Q: What does DFT (r2SCAN) give for Li3Ag (space group Pmmn)?
A: The enthalpy of formation is -0.1 eV per atom.

Q: What does DFT (r2SCAN) give for Au3BiSr2 (space group Pmmn) (spin polarisation off)?
A: The enthalpy of formation is -0.8 eV per atom.

Task: estimate the r2SCAN+rVV10 result for Ir2SnSr2 (space group Immm).
Answer: enthalpy of formation -0.5 eV per atom

Task: estimate the DFT (r2SCAN) result for Co2FeMn (space group Fm-3m).
Answer: enthalpy of formation -0.2 eV per atom